Calculations on ClF3 adsorbed on bare Ge(100), with buckled dimers (p(2×2)) (coverage 0.78 per nm², reacted: split into Cl (on Ge) and 3 × F (on Ge), 3 Cl-F bonds opened) with r2SCAN+rVV10 yield a Σq_Bader over the original adsorbate atoms of -2.65 e and a VL shift upon adsorption of 1.05 eV.
With r2SCAN+rVV10, we obtain for H2O2 adsorbed on bare Mo(110) (coverage 0.89 per nm², reacted: split into 2 × OH (on Mo), 1 O-O bond opened) a Σq_Bader over the original adsorbate atoms of -1.34 e and a work function change upon adsorption of -0.78 eV.
Calculations on B2H6 adsorbed on bare Ti-terminated TiN(111) (coverage 1.08 per nm², reacted: split into 2 × BH2 (on Ti) and 2 × H (on Ti), 4 B-H bonds opened) with r2SCAN+rVV10 (remark: may include a change of the slab's magnetic state; the slab's magnetism is unchecked; the slab's magnetism is probably much exaggerated) yield a Σq_Bader over the original adsorbate atoms of -3.22 e, a work function change upon adsorption of 0.06 eV and an adsorbate spin magnetic moment from Hirshfeld partitioning (absolute value) of 0.07 Bohr magnetons.
With r2SCAN+rVV10, we obtain for MoOCl4 on clean W(110) (coverage 0.88 per nm², reacted: split into MoCl2 (on W), O (on W) and 2 × Cl (on W), 1 Mo-O and 2 Mo-Cl bonds opened) a Σq_Bader over the original adsorbate atoms of -3.13 e and a work function change upon adsorption of -0.39 eV.